formula  functional  remark  result
InGaAs2 (100) [zincblende (110)]/AgInSe2 (110) heterojunction  r2SCAN+rVV10  not checked against measurements  valence band lineup (InGaAs2 measured from AgInSe2) 0.39 eV; conduction band lineup (InGaAs2 measured from AgInSe2) 0.28 eV
MgWO4 (010)/SnSe (010) [Cmcm] heterojunction  r2SCAN+rVV10 with HSE06 band edges  -  valence band lineup (MgWO4 measured from SnSe) -3.65 eV; conduction band lineup (MgWO4 measured from SnSe) 0.67 eV